Simulation summary

- SbGaNAs [Pmm2]: DFT (PBEsol) formation energy 0.19 eV atom⁻¹
- C4H20B4Cl2P2O6 [P-1]: DFT-LDA (remark: doubtful: it includes the strain energy of another functional's geometry) formation energy -0.85 eV atom⁻¹
- Pb2HfNbO6 [P4/mmm]: DFT (PBEsol) formation energy -2.35 eV atom⁻¹
- Ag3Ba2SrAsSb2 [Amm2]: DFT-LDA (remark: doubtful: it includes the strain energy of another functional's geometry) formation energy -0.69 eV atom⁻¹
- C10Cl8 [P21/c]: PET-MAD-S 1.6+D3(BJ) (machine-learned potential) formation energy -0.08 eV atom⁻¹
- Ti4Ga2GeC [P-3m1]: WC (remark: doubtful: it includes the strain energy of another functional's geometry) formation energy -0.58 eV atom⁻¹
- Mn6Te5S [R32]: SevenNet-0 (machine-learned potential) (remark: not the ground state) formation energy -0.16 eV atom⁻¹
- Zr2Zn3Ga [Fmmm]: DFT (PBEsol) formation energy -0.44 eV atom⁻¹
- Ba3CaRu2S9 [P-3m1]: MACE-MPA-0 (machine-learned potential) formation energy -1.00 eV atom⁻¹
- Ba2TaPbO6 [P4/mmm]: optB86b-vdW (remark: doubtful: it includes the strain energy of another functional's geometry) formation energy -2.64 eV atom⁻¹
- MoCo2PtSi5 [Cm]: BEEF-vdW (remark: doubtful: it includes the strain energy of another functional's geometry) formation energy -0.31 eV atom⁻¹
- Cs2CaSnO4 [P-1], P-1 order: SevenNet-l3i5 (machine-learned potential) formation energy -1.79 eV atom⁻¹